Calculated properties

Crystal; Symmetry; Case; Functional; Relative energy vs. P3 ordering [meV/atom]
ordered Ge₀.₂₅Si₀.₇₅O₂; P321; P321-type order, 50% pairs of dissimilar atoms; rigid-ion Morse (force field); -0.004